Simulation summary

DFT (r2SCAN) predicts that a (10-10)-oriented ZrCuAl surface in P-62m, no. 189 (11.3 Å slab) has a specific surface energy of 2.18 J/m².
HSE12s predicts that a (100)-oriented ordered W0.75Mo0.25 surface in I4/mmm, no. 139 (8.9 Å slab) (remark: doubtful: it includes the strain energy of another functional's geometry) has a specific surface energy of 3.77 J/m².
hybrid DFT (HSE06) predicts that a (10-11)-oriented Pt2Sn5 surface in R-3m, no. 166 (7.8 Å slab) (remark: doubtful: it includes the strain energy of another functional's geometry) has a specific surface energy of 0.54 J/m².
DFT (LDA) predicts that the (010) surface of Ga3Al2N2Sb3 in Cm (3.8 Å film) has a specific surface energy of 0.24 J/m².
DFT (LDA) predicts that a (100)-oriented NbPd4 surface in I4/m, no. 87 (9.4 Å slab) (remark: doubtful: it includes the strain energy of another functional's geometry) has a specific surface energy of 2.50 J/m².
PET-OMAD-S (machine-learned potential) predicts that a (100)-oriented Cu2InAlTe4 surface in I-42m, no. 121 (9.1 Å slab) has a specific surface energy of 0.58 J/m².
DFT-PBEsol gives a (11-20)-oriented NiTe surface in R3m, no. 160 (20.7 Å slab) a specific surface energy of 0.66 J/m².
hybrid DFT (HSE06) gives a (10-10)-oriented Ta2Mn3Si surface in P6_3/mmc, no. 194 (8.3 Å slab) (remark: doubtful: it includes the strain energy of another functional's geometry) a specific surface energy of 2.54 J/m².
DFT (r2SCAN) gives a (10-10)-oriented Sc3Cu3SiGe2 surface in P-62m, no. 189 (22.2 Å slab) a specific surface energy of 1.77 J/m².
DFT (r2SCAN) gives a (100)-oriented ZrMnPt2 surface in I4/mmm, no. 139 (12.0 Å slab) a specific surface energy of 1.79 J/m².
DFT-PBEsol predicts that the (100) surface of Sr2MnO3F in P4/nmm (5.7 Å film) (remark: not the ground state) has a specific surface energy of 0.91 J/m².
DFT (r2SCAN) gives a (100)-oriented In4AlP3Sb2 surface in I-4m2, no. 119 (4.3 Å slab) a specific surface energy of 0.51 J/m².
PET-OMat-S (machine-learned potential) predicts that the (100) surface of CsVSSe2 in P-1 (10.9 Å film) has a specific surface energy of 0.14 J/m².
r2SCAN+rVV10 predicts that a (100)-oriented MnPt7Si2 surface in I4/mmm, no. 139 (5.9 Å slab) (remark: not the ground state; doubtful: it includes the strain energy of another functional's geometry) has a specific surface energy of 2.25 J/m².
hybrid DFT (HSE06) gives a (001)-oriented NiAuSn4 surface in P2_1/c, no. 14 (13.2 Å slab) (remark: doubtful: it includes the strain energy of another functional's geometry) a specific surface energy of 0.39 J/m².
hybrid DFT (HSE06) gives the (11-20) surface of Pt2AuCu in R-3m (12.4 Å film) (remark: doubtful: it includes the strain energy of another functional's geometry) a specific surface energy of 1.69 J/m².